Computed values

Q: What does HSE06-D3(BJ)//r2SCAN+rVV10 give for the reaction Al(CH3)2* → AlCH3* + CH3(g) (desorption of a radical) at a surface P atom on otherwise clean (110)-oriented GaP surface (cell cross-section 1.25 nm² parallel to the surface) (remark: not checked against measurements)?
A: The energy cost of desorption is 2.78 eV.